When HfIn2 (Cmcm) is calculated with DFT (r2SCAN), the unscreened plasma energy of free electrons is 4.17 eV, the least unscreened plasma energy over polarisations is 3.75 eV, the lowest plasmon is 12.94 eV, the sunlight absorbed by an opaque piece is 42 %, the daylight through a 10 nm film is 18 % and the width of hyperbolic range is 0.00 eV.